First-principles data

Formula; Case; Functional; V–O(leaving group) distance [Å]
first intermediate along the pathway for aqueous V–O cleavage by H3PO4 in V2O5 modeled as the VO(OH)2-OVO(OH)2 cluster; "3 further explicit waters, etchant at 1 mol/L, a path on which the metal first binds the new group; at this point: with the bond whole and a new group other than water on the metal"; B3LYP-D4/C-PCM; 1.825